Simulation summary

Crystal, Case, Functional, Remark, Δ[⟨φ⟩(InSe atoms) − ⟨φ⟩(polar-layer atoms)] [V]
heterobilayer of InSe stacked on polar α-In₂Se₃, "cells: 1×1 on 1×1, strained to fit: polar layer, polar-layer dipole: from away (initial) to toward InSe (final)", rev-vdW-DF2 with spin-orbit coupling, not checked against measurements, 1.022